Simulation summary

| Crystal | Space group | Case | Method | Remark | Result |
|---|---|---|---|---|---|
| HfO₂ | Pca2₁ | substitutional niobium impurity at the hafnium site | hybrid DFT (HSE06) | - | E(+/0) - E_VBM 3.59 eV; E_CBM - E(+/0) 2.49 eV; E(0/−) - E_VBM 4.20 eV; E_CBM - E(0/−) 1.88 eV; E(−/3−) - E_VBM 5.56 eV; E_CBM - E(−/3−) 0.52 eV |
| ErPtSb | F-43m | (110) surface, ending in ErPtSb over ErPtSb, from the bulk band edges | hybrid DFT (HSE06) | 4f levels left out | IP 3.8 eV |
| zinc-blende ZnO | - | substitutional carbon impurity at the oxygen site | r2SCAN with HSE06 band edges | - | emission linewidth at 300 K for hole capture by the 0 charge state 0.41 eV |
| C₁₀H₈O₆Zn (010) | C2/c | top layer 2 H, then 2 O, from the bulk band edges | hybrid DFT (HSE06) | - | conduction band minimum below the vacuum level 3.0 eV |
| monoclinic Ga₂O₃ | - | complex formed by a substitutional beryllium impurity at the gallium site and a substitutional hafnium impurity at the gallium site | hybrid DFT (HSE06) | - | binding energy of the complex ((Be_{Ga}–Hf_{Ga})• from Be_{Ga}× + Hf_{Ga}•, isolated defects minus complex) 0.11 eV; binding energy of the complex ((Be_{Ga}–Hf_{Ga})× from Be_{Ga}′ + Hf_{Ga}•, isolated defects minus complex) 0.58 eV |
| TiCrS₄ | P2/m | - | r2SCAN+rVV10 | - | calculated monolayer band gap 0.00 eV |
| α-SrSiO₃ | - | substitutional nitrogen impurity at the oxygen site, crystallographic site 8f, atomic coordinates (0.11, 0.31, 0.75) | r2SCAN with HSE06 band edges | further charges may be stable | E(0/−) - E_VBM 2.47 eV; E_CBM - E(0/−) 3.95 eV |
| monoclinic TaBiBa₂O₆ | - | vacancy on the bismuth sublattice, at the chemical potential limit most favorable to the defect | r2SCAN with HSE06 band edges | The perfect crystal gains by a distortion that a defect or a carrier set off in another calculation, so it is probably unstable at 0 K, and these numbers are for the undistorted form | formation energy E_f of the defect with charge -3 for a Fermi level at the top of the valence band 3.40 eV |
| tetragonal TiSrO₃ | - | diffusion of interstitial silver, singly positive | hybrid DFT (HSE06) | this method missed its lab check | migration energy barrier for 3D percolation 1.31 eV |
| PtZn2Al6 | Immm | (001) surface, ending in ZnAl2 over PtAl2 | DFT (r2SCAN) | - | surface energy σ 1.2 J/m^2 |
| Rh₅Sc₂SiB₂ | P4/mbm | neutral vacancy on the scandium sublattice, Sc-rich growth conditions | DFT (r2SCAN) | - | E_form 3.5 eV |
| Pb2CdI6 | P-31m | - | r2SCAN+rVV10 | - | calculated band gap 2.6 eV |